We ran HSE06 on r2SCAN geometries on an extra La atom in amorphous WO3 (Fermi level at mid-gap) (remark: not checked against measurements; a learned potential made the glass) and found that its most stable charge state is 3 e.

When polar orthorhombic (Pca21) Hf0.5Zr0.5O2 with N on 3.12% of the anion sites and compensating vacancies on 1.56% of the O sites ((111) film at +2% biaxial strain, one quasi-random Hf16Zr16O61N2 cell, single domain, axis 1 the long one and 3 along the polarization as counted from fluorite) is calculated with r2SCAN+rVV10 (remark: not checked against measurements), the piezoelectric constant e33 is -1.18 C/m², the piezoelectric constant e31 is -2.21 C/m², the piezoelectric constant e32 is -1.70 C/m², the piezoelectric constant e15 is -0.37 C/m² and the piezoelectric constant e24 is 0.63 C/m².

When the gas-phase ligand exchange PtF6 + In(CH3)3 → Pt(CH3)F5 + In(CH3)2F is calculated with PBE0-D3(BJ) on a saddle from the learned potential OrbMol-v2 (remark: not checked against measurements; DFT didn't confirm this saddle; strong spin-orbit coupling is left out), the transition-state electronic energy relative to the separated reactants (triplet path, step 1 of 2) is -296.1 kJ/mol.

When a nearest-neighbor Zr_La–Hf_La pair in A-type lanthanum sesquioxide (charge 0, on the O site with 4 La at 2.37 to 2.45 Å, atom: O with 1 Hf at 2.08 Å, 1 Zr at 2.18 Å and 2 La at 2.48 to 2.49 Å, 2.1 Å from the defect) is calculated with r2SCAN ΔSCF (remark: such values missed their lab check), the core-level O 1s binding-energy shift (relative to the same site in the perfect crystal) is 0.30 eV, the core-level O 1s binding-energy shift (relative to the mean over O's sites in the perfect crystal) is 0.43 eV, the initial-state part of the O 1s shift (relative to the same site in the perfect crystal) is 0.28 eV and the final-state (screening) part of the O 1s shift (relative to the same site in the perfect crystal) is 0.02 eV.

We ran optB88-vdW//rev-vdW-DF2 on NH2 on acac-precovered Mo(110) (2.3 acac/nm²) (1.75 nm² cell, acac: acetylacetonate) (remark: the same calculation in rev-vdW-DF2 missed its lab check on clean surfaces; the layer rearranges into a lower form than its reference; the clean surface's cell may differ in width) and found that its change in adsorption energy from the clean surface (positive if weaker) is 0.18 eV.

When a V_O–S complex near the Al2O3/GaN(0001) interface (0.8 Å into the amorphous Al2O3 from interface 1, the Ga face, (0001), of GaN against Al2O3) is calculated with DFT-HSE06 (remark: one site in one model; a metastable level; includes a wider rearrangement of the stack; this method missed its lab check), the transition level above valence band of GaN (+2/+1) is 1.33 eV.

We ran rev-vdW-DF2 on the reaction Al(CH3)2Cl* → Al(CH3)Cl* + CH3* on Al-terminated RuAl(100) precovered with 3.1 (Cp) per nm² (1.61 nm² cell) (remark: this method missed its lab check on clean surfaces' barriers; the saddle has no imaginary mode on a rigid slab) and found that its activation barrier from the adsorbed reactant is 1.24 eV.

When Cl diffusion along the coincidence interface of Cu(111) with C-terminated 3C-SiC(-1-1-1) (matched at 13:9 surface cells, rotated by 13.9°, SiC strained by -1.4% and -1.4%) is calculated with DFT-r2SCAN (remark: this method missed its lab check; an idealized interface), the segregation energy from its most stable site in bulk Cu (negative if bound) is -0.97 eV.